Simulation summary

- monoclinic ZrSi7C8 (Pm): GFN1-xTB (tight binding) conduction-band effective mass 2.63 m0
- monoclinic Hf5C2N3 (C2/m), biaxially strained by -4.5% in the (001) plane, cell otherwise fixed: MACE-MPA-0 (machine-learned potential) E(ε) − E(0) 122.4 meV/atom, mean in-plane stress (negative in compression) -41.67 GPa
- tetragonal ordered Fe2As0.5P0.5 (P4mm), +1.2% equibiaxial strain in (001): SevenNet-0 (machine-learned potential) E(ε) − E(0) 1.783 meV/atom, mean in-plane stress (negative in compression) 1.908 GPa
- orthorhombic samarium(III) sulfide (Pnma): PET-OMat-S (machine-learned potential) E_form -2.09 eV per atom; vs expt.: Sm2S3 (phase not stated): formation enthalpy -1058 kJ/mol (298.15 K)
- orthorhombic ordered Sc0.5Al0.5N (Pna2_1): SevenNet-0 (machine-learned potential) (remark: doubtful: it relaxed to a cell whose proportions differ from the given one's by over 8%) mean atomic volume 12.4 Å^3/atom
- rhombohedral Li2VNbO6 (lithium vanadium niobium oxide) (R3), lattice parameters set to Li2TaNbO6 values: revPBE calculated minimum direct band gap 2.721 eV
- HgZn4Te5 (I-4m2): PBEsol E_form -0.35 eV per atom
- orthorhombic WHfO4 (tungsten hafnium oxide) (Cmmm), lattice parameters set to WTiO4 values: r²SCAN density of states within about 0.2 eV of the Fermi energy 0.550 states/eV per atom
- monoclinic CoNi3Si4 (cobalt nickel silicide) (Pm), +4.5% equibiaxial strain in (010): PET-OMAD-S (machine-learned potential) mean atomic volume 11.8 Å^3/atom
- monoclinic YScTa2O8 (yttrium scandium tantalum oxide) (P2), uniaxially strained by +2% along [010], zero transverse strain: PBE calculated band gap 4.14 eV
- SrHfO2F2 (R3m): PBE crystal density 6.840 g/cc, average nearest-neighbor distance ⟨d_NN⟩ 2.194 angstrom, lattice parameter along the a axis 3.800 angstrom, cell length c 19.58 angstrom, average distance from the Sr site to its 8 nearest neighbors 2.540 angstrom
- monoclinic InGa2BN4 (Cm), under 10 GPa: PBE+D3(BJ) hole effective mass (harmonic mean over directions) 0.493 m0
- Ga2AsBi (P3m1): r2SCAN+D3(BJ) (remark: doubtful: it includes the strain energy of another functional's geometry) E_form -0.13 eV per atom
- hexagonal intermetallic LaPt2Zn (P6_3/mmc): WC (remark: doubtful: the average over energy may be far from the value at the Fermi level itself, and can even change the other way) density of states within about 0.4 eV of the Fermi energy 0.459 states/eV per atom
- orthorhombic Mg2Hg3SeTe4 (Imm2), lattice parameters set to Cd2Hg3SeTe4 values: r²SCAN average nearest-neighbor distance ⟨d_NN⟩ 2.770 angstrom, average distance from the Mg site to its 4 nearest neighbors 2.807 angstrom
- tetragonal ordered Hg0.2Zn0.8S (I-4m2): MACE-MPA-0 (machine-learned potential) mean atomic volume 21.5 Å^3/atom
- orthorhombic HgPbSSe (Pmm2): PBEsol lowest zone-center optical phonon frequency (negative if imaginary) 13.20 cm-1
- hexagonal ZrSiC2 (P6_3mc): r²SCAN bulk modulus 165 GPa
- Ga3AlPAs3 (Pm): GFN1-xTB (tight binding) mean atomic volume 23.0 Å^3/atom
- trigonal Pb2CGe (P3m1): r²SCAN density of states within about 0.2 eV of the Fermi energy 0.391 states/eV per atom
- copper tungsten sulfide, two-dimensional crystal, under an in-plane biaxial strain of +2%: PBEsol IP 5.74 eV
- trigonal BaSiSb2 (P3m1): PBEsol crystal density 4.995 g/cc, average nearest-neighbor distance ⟨d_NN⟩ 2.765 angstrom, lattice parameter along the a axis 4.007 angstrom, cell length c 9.778 angstrom, average distance from the Ba site to its 4 nearest neighbors 3.434 angstrom
- orthorhombic TaCrN2 (tantalum chromium nitride) (Imm2), lattice parameters set to TaWN2 values: PBE average nearest-neighbor distance ⟨d_NN⟩ 2.174 angstrom, average distance from the Cr site to its 6 nearest neighbors 2.226 angstrom
- orthorhombic SnGe2SiO8 (Immm), +4.5% axial strain in the [001] direction: PBEsol mean atomic volume 10.1 Å^3/atom